First-principles data

At the r²SCAN+rVV10 level, the (100) surface of Ni2Cu3 in C2/m (10.8 Å film) (remark: doubtful) shows a density of states within about 0.2 eV of the Fermi level of 0.888 states/eV per atom. According to DFT-PBE, a (10-10) thin film of BP (roughly 8 Å in thickness, outermost B sites occupied by Ga) has a density of states within about 0.2 eV of the Fermi level of 0.360 states/eV per atom. According to DFT (LDA), the (100) surface of NbO2 in C2/m (6.2 Å film) has a density of states within about 0.2 eV of the Fermi level of 0.508 states/eV per atom. According to DFT-PBE, the (100) surface of Fe3Ni2 in C2/m (5.8 Å film) has a density of states within about 0.2 eV of the Fermi level of 1.112 states/eV per atom, a spin polarisation near the Fermi level of -66.29 % and a largest spin moment on one atom of 2.729 μB. At the DFT-PBE level, a (100) slab of AuAl in P21/m, no. 11 (19.1 Å thick layer) shows a density of states within about 0.2 eV of the Fermi level of 0.273 states/eV per atom. At the DFT (LDA) level, a (111) slab of IrSi2 in Fm-3m, no. 225 (16.4 Å thick layer) shows a density of states within about 0.2 eV of the Fermi level of 0.430 states/eV per atom. According to DFT-PBEsol, a (001) slab of CoNiB2 in P21/m, no. 11 (5.3 Å thick layer) has a density of states within about 0.2 eV of the Fermi level of 0.650 states/eV per atom. At the DFT-PBEsol level, a (10-10) slab of NiAs-type MnSb (10.6 Å thick layer) shows a density of states within about 0.2 eV of the Fermi level of 0.558 states/eV per atom, a spin polarisation near the Fermi level of 5.77 % and a largest spin moment on one atom of 3.371 μB.